First-principles data

rev-vdW-DF2//r²SCAN+rVV10 predicts that the reaction O-H* + SiMe3(NMe2) → O-SiMe3* + HNMe2 (SiMe3(NMe2) = (dimethylamino)trimethylsilane) on aminated monoclinic HfO2(001), with 3.8 bridging NH2 and 3.8 bridging OH per nm² (1.06 nm² cell) (remark: r2SCAN+rVV10 missed its lab check on barriers; a lower path may exist; the slab has a lower form) has an E_TS − E_IS, with the adsorbed state as initial state (IS) of 2.04 eV and a transition-state level, with the zero of energy at the separated reactants of 1.44 eV.

rev-vdW-DF2//r²SCAN+rVV10 predicts that the reaction OH* + phenol → OPh* + H2O on amorphous Al2O3 with 7.2 OH per nm² (1.11 nm² cell) (remark: r2SCAN+rVV10 missed its lab check on barriers; includes a surface proton's move; one patch of a glass that a learned potential made; the slab has a lower form) has an E_TS − E_IS, with the adsorbed state as initial state (IS) of 0.82 eV.

r²SCAN+rVV10 predicts that the etch step (*Si)(*SiH)SiH2 + H(g) → (*Si)SiH3 + *SiH• (H• breaking the Si-Si chain bond; once the site has reacted with 1 H2) on Si(110), with one H on each top Si atom (1.25 nm² cell) (remark: this method missed its lab check on barriers; no saddle was found; other bonds change too; semilocal DFT tends to lower or remove radicals' barriers) has a reaction barrier relative to the initial structure of the pathway of 1.23 eV.

optB88-vdW//r²SCAN+rVV10 gives the reaction OctPO3H2 → C8H18O3P* + H* (by O-H scission; OctPO3H2 = octylphosphonic acid) on bare W(110) slab (A = 1.48 nm² per cell) (remark: r2SCAN+rVV10 missed its lab check on barriers; crowded by its periodic images) an E_TS − E_IS, with the adsorbed state as initial state (IS) of 0.24 eV and a transition-state level, with the zero of energy at the separated reactants of -2.08 eV.

HSE06-D3(BJ)//r²SCAN+rVV10 predicts that the etch step (*O)2(*S)SiF + HF(g) + H2O(g) → (*O)2SiF2 + *SH + H2O(g) (HF breaking the Si-S back bond, with H2O as the proton's relay; S in place of one of the site's O neighbours) on α-cristobalite SiO2(101) with 4.9 single silanols per nm² (1.63 nm² cell) (remark: r2SCAN+rVV10 missed its lab check on barriers) has an E(TS) − E(adsorbed reactants) of 1.10 eV, a transition-state energy minus the sum of the isolated reactant energies of -0.15 eV, a reverse activation barrier with respect to the adsorbed final state of 0.24 eV and an effective barrier (largest energy rise from an earlier to a later state along the pathway, including desorption) of 1.29 eV.

optB88-vdW//r²SCAN+rVV10 gives the reaction MoO2Br2 → MoO2Br* + Br* on a-MoO3 with 4.1 OH/nm² (Mo native oxide model) (A = 1.46 nm² per cell) (remark: r2SCAN+rVV10 missed its lab check on barriers; from a constrained structure, not a true saddle; one patch of a glass that a learned potential made) an E_TS − E_IS, with the adsorbed state as initial state (IS) of 0.56 eV and a transition-state level, with the zero of energy at the separated reactants of -0.43 eV.

ωB97M-V//r²SCAN+rVV10 predicts that the etch step (*N)2SiF2 + H2O(g) → (*N)SiF2(OH) + *NH (H2O breaking the Si-N back bond; once the site has reacted with 1 HF; the site also has a dative bond to *NH2) on β-Si3N4(0001) terminated with 6.0 NH2/nm² and 6.0 NH/nm² (surface area of 1.50 nm² per cell) (remark: r2SCAN+rVV10 missed its lab check on barriers; a higher saddle may lie on the way) has a forward activation barrier starting from the adsorbed reactant of 1.14 eV, a relative energy of the transition state, with the separated reactants as zero of 0.58 eV and a transition-state energy relative to the final state, E_TS − E_FS of 1.18 eV.

optB88-vdW//r²SCAN+rVV10 predicts that the reaction tBuCOOH → C5H9O2* + H* (by C-H scission; tBuCOOH = pivalic acid) on bare Ru(0001) slab (A = 1.01 nm² per cell) (remark: r2SCAN+rVV10 missed its lab check on barriers) has an E_TS − E_IS, with the adsorbed state as initial state (IS) of 1.05 eV and a transition-state level, with the zero of energy at the separated reactants of -0.07 eV.

HSE06-D3(BJ)//r²SCAN+rVV10 gives the reaction OH* + BuSH → SBu* + H2O (BuSH = butanethiol) on non-crystalline Ta2O5 with 4.7 surface OH groups per square nanometer (A = 1.27 nm² per cell) (remark: r2SCAN+rVV10 missed its lab check on barriers; a lower path may exist; one patch of a glass that a learned potential made; the slab has a lower form) an E_TS − E_IS, with the adsorbed state as initial state (IS) of 1.10 eV and a transition-state level, with the zero of energy at the separated reactants of -0.27 eV.

r²SCAN+rVV10 predicts that the reaction PH3(g) → PH2* + H* (dissociative adsorption) at the two atoms of one dimer (bare Ge and bare Ge) on clean Ge(001)-2×1 at an in-plane strain of −3.0% (A = 2.41 nm² per surface cell) (remark: this method missed its lab check on barriers) has a surface reaction barrier from the adsorbed reactant, E_act of 0.92 eV, a ΔE‡ measured from the infinitely separated reactants of -0.13 eV and a reverse barrier height E_b,rev of 1.41 eV.

rev-vdW-DF2//r²SCAN+rVV10 gives the etch step H2O2(g) → H2O (near the surface, with no covalent bond to it) + O (on the site's own Si and its neighbour Ge), with the surface's Si-Ge (the named bond) parted (the first reaction of H2O2 near the Si-Ge dimer bond of (*Ge)(*GeH)(*Si)SiH) on Si0.5Ge0.5(100)-(2×1) surface, each dimer atom capped by one H (initial bond lengths at one Si site: Si–H 1.49 Å, Si–Si 2.36 Å, Si–Ge 2.40 and 2.45 Å, cell area 1.22 nm²) (remark: r2SCAN+rVV10 missed its lab check on barriers; another bond may react more easily; one random arrangement of the alloy) a forward activation barrier starting from the adsorbed reactant of 0.54 eV, a relative energy of the transition state, with the separated reactants as zero of 0.31 eV, a transition-state energy relative to the final state, E_TS − E_FS of 4.82 eV and an effective activation energy E_a,eff (largest uphill climb from any state to a later one) of 0.54 eV.

RPBE//r²SCAN+rVV10 predicts that the reaction Bi (adatom) + As (top layer) → Bi (top layer) + As (adatom) (an adatom's exchange into the top layer) on clean As-terminated Si(001)-(2×1) (A = 2.36 nm² per surface cell) (remark: not checked against measurements) has an E_act of 1.60 eV and a reverse barrier height E_b,rev of 0.77 eV.

r²SCAN+rVV10 gives the etch step HCl(g) → Cl (on 3 Y) + H (on 1 O) (HCl splitting its H-Cl bond, starting over Y and O) on pristine bixbyite Y2O3(111) (simulation cell of 1.94 nm²) (remark: not checked against measurements; no saddle was found) a reaction barrier relative to the initial structure of the pathway of 0.00 eV.

rev-vdW-DF2//r²SCAN+rVV10 gives the reaction O-SnBr3* + H2O → O-SnBr2(OH)* + HBr (co-reactant's ligand exchange; following O-H* + SnBr4 → O-SnBr3* + HBr; the grafted Sn is bonded to two O of the surface) on non-crystalline InGaZnO4 with 6.9 surface OH per nm² (A = 1.16 nm² per surface cell) (remark: r2SCAN+rVV10 missed its lab check on barriers; a lower path may exist; one patch of a glass that a learned potential made; the barrier may be largely the molecule's release from another site; the saddle may be that of another motion) a surface reaction barrier from the adsorbed reactant, E_act of 1.65 eV, a ΔE‡ measured from the infinitely separated reactants of 0.77 eV, an E_a,rev (from an intermediate) of 0.35 eV and an overall reaction barrier, maximum energy rise from any state to a subsequent state, including product desorption of 1.96 eV.

rev-vdW-DF2//r²SCAN+rVV10 predicts that the reaction O-H* + Ru(tmm)(CO)3 → O-Ru(CO)3(tmm·H)* (Ru(tmm)(CO)3 = tricarbonyl(trimethylenemethane)ruthenium) on amorphous WO3 with 4.1 × 10¹⁴ OH/cm² (model of W native oxide) (A = 1.46 nm² per cell) (remark: r2SCAN+rVV10 missed its lab check on barriers; one patch of a glass that a learned potential made) has an E_TS − E_IS, with the adsorbed state as initial state (IS) of 0.94 eV and a transition-state level, with the zero of energy at the separated reactants of 0.35 eV.

rev-vdW-DF2//r²SCAN+rVV10 gives the reaction [C4H9S]* + Mo(PhEt)2 → [C4H9S]Mo(PhEt)* + PhEt (Mo(PhEt)2 = bis(ethylbenzene)molybdenum) at a full inhibitor layer of butanethiol (bound by BuSH → C4H9S* + ½ H2; 5.6 per nm²), less one molecule per cell, on clean (100)-oriented TiN surface (A = 1.78 nm² per cell) (remark: not checked against measurements; from a constrained structure, not a true saddle; its electronic state is in doubt; the reference layer relaxed to a lower form) an E_TS − E_IS, with the adsorbed state as initial state (IS) of 3.75 eV.

rev-vdW-DF2//r²SCAN+rVV10 gives the reaction SiH2* → SiH* + H* (decomposition of an adsorbed fragment; the group's H moves to a surface Si atom that is two bonds from its site) bridging the two atoms of one dimer (Si and Si) on otherwise clean Si(001)-2×1, with one P atom just under the site (2.36 nm² cell) (remark: r2SCAN+rVV10 missed its lab check on barriers) an E_act of 0.61 eV and a reverse barrier height E_b,rev of 0.81 eV.

HSE06-D3(BJ)//r²SCAN+rVV10 gives the reaction O-H* + Mo(PhEt)2 → O-Mo(PhEt)(PhEt·H)* (Mo(PhEt)2 = bis(ethylbenzene)molybdenum) on hydroxylated m-ZrO2(-111) with 4.5 bridging OH/nm² (A = 1.33 nm² per cell) (remark: r2SCAN+rVV10 missed its lab check on barriers; a lower path may exist) an E_TS − E_IS, with the adsorbed state as initial state (IS) of 1.58 eV and a transition-state level, with the zero of energy at the separated reactants of 0.15 eV.

r²SCAN+rVV10 predicts that the etch step (*NH)2(*O)SiF + H2O(g) → (*NH)(*O)SiF(OH) + *NH2 (H2O breaking the Si-N back bond) on amorphous Si2N2O with 1.7 NH2, 3.4 OH and 3.4 NH per nm² (at the Si that starts bonded to F at 1.59, O at 1.64, N at 1.69 and N at 1.71 Å, whose 1.71 Å bond breaks, 1.18 nm² cell) (remark: this method missed its lab check on barriers; its edge-sharing tetrahedra may be unusually reactive; one patch of a glass that a learned potential made; one site of one small amorphous model; the surface is metastable, as it has a lower form) has an E(TS) − E(adsorbed reactants) of 1.40 eV, a transition-state energy minus the sum of the isolated reactant energies of 0.81 eV and a back-reaction barrier of 1.89 eV.

optB88-vdW//r²SCAN+rVV10 gives the reaction N-H* + Mo(cht)(CO)3 → N-Mo(CO)3(cht·H)* (Mo(cht)(CO)3 = tricarbonyl(cycloheptatriene)molybdenum) on AlN(0001) surface terminated by NH2 on three quarters of the top Al and by NH3 on the remaining quarter (A = 1.00 nm² per cell) (remark: r2SCAN+rVV10 missed its lab check on barriers; the polar slab has an unscreened field) an E_TS − E_IS, with the adsorbed state as initial state (IS) of 2.59 eV and a transition-state level, with the zero of energy at the separated reactants of 1.76 eV.

ωB97M-V//r²SCAN+rVV10 gives the etch step *OH + *OH → *O + H2O(g) (H2O forming from OH and a neighbouring OH; once the site has reacted with 2 HBr) on (001)-oriented tetragonal SrTiO3 with a clean SrO-terminated surface (surface area of 1.21 nm² per cell) (remark: not checked against measurements; a higher saddle may lie on the way; the initial surface may have a lower form; the saddle covers only a later part of the step) an E_act of 0.48 eV and an overall activation energy with desorption included, taken as the largest climb from any state to a later one of 1.47 eV.

RPBE//r²SCAN+rVV10 gives the reaction Ru(EtCp)2 → C14H17Ru* + H* (by C-H scission; Ru(EtCp)2 = bis(ethylcyclopentadienyl)ruthenium) on bare Cu(111) slab (A = 0.88 nm² per cell) (remark: r2SCAN+rVV10 missed its lab check on barriers; crowded by its periodic images) an E_TS − E_IS, with the adsorbed state as initial state (IS) of 1.83 eV and a transition-state level, with the zero of energy at the separated reactants of 2.36 eV.

RPBE//r²SCAN+rVV10 gives the reaction PH3(g) + H* → PH2* + H2(g) (exchange with a surface group; the molecule's H atom bonds to the surface group's H atom, and the rest of the molecule stays on the surface) at a surface P atom on GaP(001) 2×2 surface under H coverage (one hydrogen atom per dimer, 1.18 nm² surface cell) (remark: not checked against measurements) a surface reaction barrier from the adsorbed reactant, E_act of 1.83 eV, a ΔE‡ measured from the infinitely separated reactants of 2.00 eV, an E_b,rev referenced to the adsorbed products of 1.42 eV and an overall reaction barrier, maximum energy rise from any state to a subsequent state, including product desorption of 2.00 eV.

rev-vdW-DF2 on r²SCAN+rVV10 geometries predicts that the reaction Si-C + NH3 → Si-NH2 + H-C of one molecule with one Si-C bond in a-SiCN:H with 21 at.% H (modeled as Si46N32C26H28) (arithmetic mean across 3 typical bonds) (remark: barely checked against measurements; the glass is a bond-switching model; this glass's gap and easiest reactions may be those of defects; probably about 0.2 eV too low, to judge by coupled cluster on molecules; many such bonds gave no path; at some sites a higher saddle may lie on the way; at some sites it includes the molecule's move from another atom, where it may react more easily) has an activation barrier ΔE‡ referenced to the molecule's most stable precursor state at the bond of 1.83 eV.